- WB2 on top of diamond(111): DFT-r2SCAN interface energy 3.88 J/m²
- Sr on top of AlAs(110): DFT-r2SCAN interface energy -2.14 J/m²
- Gd5Si3 on 4H-SiC(000-1): DFT-r2SCAN interface energy 1.48 J/m²
- Ru2Si on top of Si(001), with Pd segregated at the interface: DFT-r2SCAN interface energy -0.34 J/m²
- Ti4P3 on top of GaAs(110): DFT-r2SCAN interface energy 1.03 J/m²
- Sc3RuC4 on top of GaSb(001): DFT-r2SCAN interface energy 0.01 J/m²
- InBi on top of Si(111): DFT-r2SCAN interface energy 0.55 J/m²
- Ti2Cu3 on top of AlAs(110): DFT-r2SCAN interface energy 0.51 J/m²
- Nb3Pt on top of 4H-SiC(0001): DFT-r2SCAN interface energy 1.59 J/m²
- NiB on top of GaAs(001): DFT-r2SCAN interface energy 0.77 J/m²
- Ta2Si on top of Si(111), with Hf segregated at the interface: DFT-r2SCAN interface energy 0.96 J/m²
- NiB on top of 6H-SiC(0001): DFT-r2SCAN interface energy 1.45 J/m²
- Er on top of SiGe(110): DFT-r2SCAN interface energy -1.86 J/m²
- Be5Au on top of 4H-SiC(000-1): DFT-r2SCAN interface energy 1.39 J/m²
- Cd on top of CdSe(0001): DFT-r2SCAN interface energy 0.32 J/m²
- CoSi on InP(001): DFT-r2SCAN interface energy 1.40 J/m²
- Cd on top of InP(001): DFT-r2SCAN interface energy 0.43 J/m²
- WB on F-terminated diamond(001): DFT-r2SCAN interface energy -1.44 J/m²
- ZrB12 on AlSb(001): DFT-r2SCAN interface energy 0.96 J/m²
- VSi2 on top of ZnS(001): DFT-r2SCAN interface energy 1.57 J/m²
- ScCu on top of 6H-SiC(0001): DFT-r2SCAN interface energy 0.97 J/m²
- LaH2 on top of ZnO(000-1): DFT-r2SCAN interface energy -5.60 J/m²
- ErPt2 on GaAs(110): DFT-r2SCAN interface energy 0.44 J/m²
- HfIr3 on top of Si(001): DFT-r2SCAN interface energy 0.26 J/m²
- Ca5Si3 on top of Si(001), with Sc segregated at the interface: DFT-r2SCAN interface energy 0.06 J/m²
- ScRh3 on top of SiGe(001): DFT-r2SCAN interface energy -1.50 J/m²
- Nb on top of Si(111): DFT-r2SCAN interface energy -0.26 J/m²
- Sr on top of CdSe(0001): DFT-r2SCAN interface energy -3.84 J/m²
- Nb6C5 on top of Si(001): DFT-r2SCAN interface energy 1.30 J/m²
- LuB2 on 6H-SiC(0001): DFT-r2SCAN interface energy 1.14 J/m²
- ScAl3 on top of N-terminated diamond(110): DFT-r2SCAN interface energy 4.74 J/m²
- CoSi2 on top of GaN(0001): DFT-r2SCAN interface energy 1.30 J/m²